Computed values

HSE06 predicts that a (100)-oriented orthorhombic RbAuSe surface (#63) (13.5 Å thick layer) has a computed band gap of 2.57 eV.

r2SCAN predicts that a tellurium atom occupying a boron lattice site (Te_B) in hexagonal VB₂ (3.12% Te doping) has a lattice constant a of 3.040 Å, a lattice constant c of 3.081 Å, a mean distance from the doped site to its 3 nearest neighbours of 2.096 Å and a change in volume per atom of 5.994 %.

r2SCAN predicts that the neutral indium vacancy (V_In) (next to 6 In and 8 Pd) in tetragonal IrPd₃In₄ (#123) (supercell size: 32 atoms) has a density of states within about 0.4 eV of the Fermi level of 0.348 states/eV per atom.

HSEsol predicts that monoclinic RbMgMnCl₆ (#5) has a computed band gap of 1.95 eV.